Computed values

compound, case, functional, remark, result
"Cu2O(100) with a bridging OH density of 5.6 nm⁻², as a model of the native oxide on Cu", "inhibitor layer of (dimethylamino)trimethylsilane (bound by SiMe3(NMe2) + H* → SiC3H9* + C2H7N), cell footprint 1.43 nm²", HSE06-D3(BJ)//r²SCAN+rVV10, r2SCAN+rVV10 missed its lab check on layers' densities and losses, reaction energy per added molecule (from 0 to 0.7 per nm²) -1.21 eV; reaction energy per added molecule (from 0.7 to 1.4 per nm²) -1.24 eV; reaction energy per added molecule (from 1.4 to 2.1 per nm²) -1.04 eV; reaction energy per added molecule (from 2.1 to 2.8 per nm²) -0.96 eV; reaction energy per added molecule (from 2.8 to 3.5 per nm²) 0.90 eV
(110) face of bare tungsten, "ordered monolayer of the amine C8H19N (R-NH2 → RNH2*, R = octyl)", rev-vdW-DF2, "not checked against measurements; a small difference, which magnifies errors", "reaction energy per added molecule (on going from 3.54 to 4.04 per nm², negative if favourable) -1.1 eV; reaction energy per added molecule (on going from 4.04 to 4.72 per nm², negative if favourable) -1.5 eV"
amorphous HfO2 with 6.7 OH per 100 Å² of surface, "inhibitor layer of 1-hexyne (bound by BuCCH + OH* → C6H9* + H2O), cell footprint 1.19 nm²", rev-vdW-DF2//r²SCAN+rVV10, r2SCAN+rVV10 missed its lab check on layers' densities and losses; one patch of a glass that a learned potential made, reaction energy per added molecule (from 0 to 0.8 per nm²) 0.45 eV; reaction energy per added molecule (from 0.8 to 1.7 per nm²) 0.73 eV; reaction energy per added molecule (from 1.7 to 2.5 per nm²) 0.66 eV; reaction energy per added molecule (from 2.5 to 3.3 per nm²) 0.75 eV; reaction energy per added molecule (from 3.3 to 4.2 per nm²) 0.99 eV
(111) face of bare copper, "ordered monolayer of the phosphonic acid C12H11O3P (R-PO(OH)2 → RPO3H* + ½ H2, R = biphenyl-4-yl)", rev-vdW-DF2, "not checked against measurements; a small difference, which magnifies errors", "reaction energy per added molecule (on going from 3.64 to 4.55 per nm², negative if favourable) -1.5 eV; reaction energy per added molecule (on going from 4.55 to 5.21 per nm², negative if favourable) 3.2 eV"